DFT results

* Na3Y2GaO6 in C2/m: r²SCAN enthalpy of formation -2.64 eV per atom
* F6MnPd2 in P2: r2SCAN+U calculated E_g (direct) 1.20 eV
* antifluorite dilithium telluride: PBEsol's bands and phonons, by Fröhlich's formula Fröhlich parameter max(α_e, α_h) 1.3
* CuMgS3Sc in R3m: r2SCAN+rVV10 enthalpy of formation -1.52 eV per atom
* As2K2Pt in Cmmm: optB86b-vdW calculated density 5.17 g cm⁻³, total density of states (TDOS) at E_F 0.682 per eV per atom
* Ag2Se3Sn in Cmc21: r2SCAN+rVV10 calculated density 5.78 g cm⁻³, signed distance to the hull of all other phases (positive above) 33 meV/atom, cohesive energy 3.24 eV per atom; vs observed: Ag2Se3Sn (cubic): density = 7.05 g/cm³ (synthesized at 6.5 GPa and 1000 C, X-ray density)
* B8Fe4Ti in Imm2: r²SCAN calculated density 5.57 g cm⁻³, cohesive energy 5.91 eV per atom, total density of states (TDOS) at E_F 0.451 per eV per atom
* B2Cu2S3 in P31m: GGA-PBE V/N 14.5 A^3/atom
* LiSbSr in P63/mmc: r2SCAN+rVV10 calculated energy gap 1.14 eV
* BBe2Cu in Fm-3m: r2SCANh total magnetic moment per atom 0.00 μ_B/atom
* Heusler Ag2InLa: r²SCAN calculated density 8.35 g cm⁻³, cohesive energy 3.42 eV per atom, total density of states (TDOS) at E_F 0.36 per eV per atom
* scheelite-type hafnium germanate: DD-r2SCANH with spin-orbit coupling smallest vertical gap relative to the band gap E_g, both from DD-r2SCANH 0.18 eV